Calculated properties

compound & case & theory & remark & result \\
\hline
a-InGaZnO$_{4}$ model prepared by cooling at 3 K/ps & O atom (bonded to 2 In and 1 Zn; 1.82 Å from the defect) at interstitial H (charge -1; as a hydroxyl; nearest metals In at 2.5 Å, In at 2.5 Å, In at 2.7 Å, Zn at 2.8 Å and Zn at 2.8 Å) & LAK on r2SCAN geometries & such values missed their lab check; a learned potential made the glass; it may ionize in a larger cell; metals trap two of the electrons, and in HSE06 such forms are almost never as stable as charge +1; includes a lasting rearrangement of the glass & oxygen-17 quadrupolar coupling C_Q 2.80 MHz \\
amorphous In-Ga-Zn oxide (In:Ga:Zn = 2:1:1) & O atom (bonded to 1 In, 1 Ga and 2 Zn at 1.91 to 2.13 Å), defect-free, quenched sample 5 & HSE06 on r2SCAN geometries & such values missed their lab check; a learned potential made the glass; the sign means little, as η is near 1 & oxygen-17 quadrupolar coupling C_Q 2.71 MHz \\
a-In–Ga–Zn–O with cation ratio In:Ga:Zn = 1:1:2 & O atom (bonded to 1 Ga and 2 Zn at 1.80 to 1.94 Å), defect-free, quenched sample 1 & LAK on r2SCAN geometries & such values missed their lab check; a learned potential made the glass & oxygen-17 quadrupolar coupling C_Q 4.15 MHz \\
amorphous Ga2O3 & O atom (bonded to 3 Ga; 3.47 Å from the defect) at interstitial H (charge -1; as a hydroxyl; nearest metals Ga at 2.5 Å, Ga at 2.5 Å, Ga at 2.8 Å, Ga at 3.0 Å and Ga at 3.0 Å) & r2SCAN & such values missed their lab check; a learned potential made the glass; metals trap two of the electrons, and in HSE06 such forms are almost never as stable as charge +1; includes a lasting rearrangement of the glass & oxygen-17 quadrupolar coupling C_Q 4.14 MHz; electric field gradient asymmetry parameter 0.23 \\